Computed values

Formula & Space group & Case & Method & Remark & Result \\
\hline
Co$_5$Ta & P$\bar{6}$2m, No. 189 & on the lattice of TaCu5 & MS-B86bl & - & density of states within about 0.2 eV of the Fermi level 1.156 states/eV per atom; spin polarisation near the Fermi level -40.43 %; largest spin moment on one atom 1.564 μB \\
Co$_5$Pd & P4/mmm, No. 123 & +3% biaxial strain in the (110) plane & PBEsol & - & density of states within about 0.2 eV of the Fermi level 1.151 states/eV per atom; spin polarisation near the Fermi level -73.32 %; largest spin moment on one atom 1.723 μB; mean in-plane stress, positive in tension 6.712 GPa \\
CuHg$_6$ & R$\bar{3}$m, No. 166 & - & HSE06 & - & density of states within about 0.2 eV of the Fermi level 0.245 states/eV per atom \\
Au$_2$Ni$_3$Zn$_3$ & P$\bar{4}$m2, No. 115 & +1.5% uniaxial strain along [001] & PBEsol & - & density of states within about 0.2 eV of the Fermi level 0.414 states/eV per atom; energy relative to the unstrained cell 0.960 meV/atom; uniaxial stress, positive in tension 1.530 GPa \\
RbVOI4 & C2/m & - & optB88-vdW & - & density of states within about 0.2 eV of the Fermi level 0.586 states/eV per atom; spin polarisation near the Fermi level 33.64 %; largest spin moment on one atom 1.029 μB \\
FeGeMn & Pmmn, No. 59 & at 4 GPa & r2SCAN & - & density of states within about 0.2 eV of the Fermi level 0.398 states/eV per atom; spin polarisation near the Fermi level -37.29 %; largest spin moment on one atom 3.260 μB \\
AgHg$_3$ & Pmm2, No. 25 & on the lattice of Au3Ag & r2SCAN & - & density of states within about 0.2 eV of the Fermi level 0.211 states/eV per atom \\
Ga$_2$In$_4$LaPt & P4/mmm, No. 123 & +3% biaxial strain in the (001) plane, other dimensions held & PBEsol & - & density of states within about 0.2 eV of the Fermi level 0.339 states/eV per atom; energy relative to the unstrained cell 19.69 meV/atom; mean in-plane stress, positive in tension 4.429 GPa \\
CdCo$_4$In$_3$ & P4/mmm, No. 123 & - & HSE06 & - & density of states within about 0.2 eV of the Fermi level 0.244 states/eV per atom; shear modulus (Hill average) 79.00 GPa; Young's modulus (Hill average) 200.6 GPa; elastic constant C11 227.0 GPa; elastic constant C12 106.4 GPa; elastic constant C13 103.8 GPa \\
Ir2CoAl2 & I4/mmm & - & PBEsol & - & density of states within about 0.2 eV of the Fermi level 1.138 states/eV per atom; spin polarisation near the Fermi level -62.74 %; largest spin moment on one atom 1.764 μB \\
Al$_3$Pt$_2$Rh & P4/mmm, No. 123 & - & r2SCAN & - & density of states within about 0.2 eV of the Fermi level 0.368 states/eV per atom \\
NbS$_6$W$_2$ & Cm, No. 8 & - & vdW-DF & doubtful: the average over energy may be far from the value at the Fermi level itself, and can even change the other way & density of states within about 0.2 eV of the Fermi level 0.326 states/eV per atom \\